Computed values

With DFT-PBEsol, we obtain for Ge6Si5C5 (Cm) (at 6 GPa) a lattice constant a of 13.50 Å, a b of 3.043 Å, a lattice parameter c of 12.52 Å, a density of 4.779 g/cm³, an average nearest-neighbor distance ⟨d$_{NN}$⟩ of 1.921 Å and a shortest center-to-vertex distance in the Si coordination polyhedron of 1.841 Å.
With DFT-PBEsol, we obtain for Ti4Co3 (R-3) a lattice constant a of 11.13 Å, a lattice parameter c of 5.100 Å, a density of 6.707 g/cm³ and an average nearest-neighbor distance ⟨d$_{NN}$⟩ of 2.522 Å.
With DFT-PBEsol, we obtain for CsZn₄P₂As (P4/mmm, no. 123) a lattice constant a of 4.062 Å, a lattice parameter c of 10.38 Å, a density of 5.151 g/cm³ and an average nearest-neighbor distance ⟨d$_{NN}$⟩ of 2.583 Å.
Calculations on MgAsP (#33) with DFT-HSE06 yield a lattice constant a of 10.10 Å, a b of 5.489 Å, a lattice parameter c of 5.410 Å, a density of 2.883 g/cm³ and an average nearest-neighbor distance ⟨d$_{NN}$⟩ of 2.373 Å.
Experiment gives Ti2AlC (P63/mmc) a = 3.056, c = 13.623 Å and a density of 4.11 g/cm³. With DFT-PBEsol, we obtain for Ti$_2$AlC MAX phase (#194) a lattice constant a of 3.038 Å, a lattice parameter c of 13.63 Å, a density of 4.107 g/cm³ and an average nearest-neighbor distance ⟨d$_{NN}$⟩ of 2.285 Å.
With r2SCAN+D3(BJ), we obtain for TiPt2S5Se (Cm) (-0.75% uniaxial strain along [100]) a lattice constant a of 12.69 Å, a b of 3.522 Å, a lattice parameter c of 7.999 Å, a density of 6.484 g/cm³, an average nearest-neighbor distance ⟨d$_{NN}$⟩ of 2.380 Å and a shortest center-to-vertex distance in the Ti coordination polyhedron of 2.334 Å.
Calculations on NiSbSe$_4$ (#12) (at a pressure of 2 GPa) with r2SCAN+rVV10 yield a lattice constant a of 11.32 Å, a b of 3.657 Å, a lattice parameter c of 6.309 Å, a density of 6.420 g/cm³, an average nearest-neighbor distance ⟨d$_{NN}$⟩ of 2.465 Å and a shortest center-to-vertex distance in the Se coordination polyhedron of 2.413 Å.
With r2SCAN+D3(BJ), we obtain for TaPtTe$_5$ (#63) a lattice constant a of 3.743 Å, a b of 13.51 Å, a lattice parameter c of 15.50 Å, a density of 8.595 g/cm³, an average nearest-neighbor distance ⟨d$_{NN}$⟩ of 2.717 Å and a shortest center-to-vertex distance in the Ta coordination polyhedron of 2.829 Å.